Calculated properties

Task: estimate the r²SCAN result for P substituting for O in In2CO (R3m) (1 in 7).
Answer: electronic density of states near the Fermi level (within about 0.4 eV) 0.154 states/eV per atom

Task: estimate the MACE-MPA-0 (machine-learned potential) result for the (100) surface of PtNiGeSi (Pmn21) (3.5 Å film).
Answer: surface energy σ 1.1 J m-2

Task: estimate the GGA-PBEsol result for the (11-20) surface of CSi3 (P3m1) (6.7 Å thick film).
Answer: electron affinity (EA) 4.6 eV

Task: estimate the GGA-PBEsol result for a neutral Si interstitial in GeSi2 (P-3m1) (24-atom cell, Si-rich).
Answer: energy of formation 3.0 eV

Task: estimate the PET-MAD-S 1.6 (machine-learned potential) result for Cs3Bi2AsF18 (P-3).
Answer: bulk modulus K 14 GPa

Task: estimate the r2SCAN+D3(BJ) result for a 2D slab of Bi2Sb2SeTe5 (C2/m) (2-layer slab).
Answer: computed bandgap energy 0.6 eV

Q: What does rigid-ion Morse (force field) give for the (010) surface of lithium zinc orthogermanate (C2/m) (4.4 Å thick film)?
A: The surface energy σ is 1.9 J m-2.

Task: estimate the PET-OMat-S (machine-learned potential) result for Cd substituting for Zn in Mg4ZnO5 (Immm) (1 in 5).
Answer: substitutional energy 1.3 eV

Task: estimate the GGA-PBEsol result for the Y_Ba defect in BaTi2As2O (P4/mmm) (substitution level 1/4).
Answer: electronic density of states near the Fermi level (within about 0.4 eV) 0.643 states/eV per atom

Q: What does vdW-DF-cx give for the (0001) surface of Cu3Sn (P6_3/mmc) (6.4 Å thick film)?
A: The electron work function is 4.7 eV.

Q: What does GGA-PBEsol give for the (010) surface of TiRe (Cmmm) (18.2 Å film)?
A: The computed bandgap energy is 0.0 eV.

Q: What does LAK give for the (110) surface of zinc-blende aluminium arsenide (22.3 Å thick film)?
A: The electron affinity (EA) is 4.1 eV.
As measured, AlAs (zincblende, F-43m) has an electron affinity of 3.5 eV (298 K).